Computed values

Compound; System; Functional; Remark; Electronic reaction energy ΔE_r [eV]; ΔG_rxn (200 °C, each gas at 1 bar) [eV]; ΔG_rxn (300 °C, each gas at 1 bar) [eV]; ΔG_rxn (400 °C, each gas at 1 bar) [eV]
the reaction Mo(CH2CHCH2)4(g) + 2 CH3CH2OH(g) → Mo(s) + 4 CH3CHCH2(g) + 2 CH3CHO(g); -; rev-vdW-DF2; this method missed its lab check, putting depositions too far uphill; -0.34; -3.62; -4.24; -4.85
reaction Ru(cod)(CO)3(g) + 8 O2(g) → Ru(s) + 8 CO2(g) + 3 CO(g) + 6 H2(g); cod: 1,5-cyclooctadiene; rev-vdW-DF2; this method missed its lab check, putting depositions too far uphill; -28.56; -34.54; -35.55; -36.59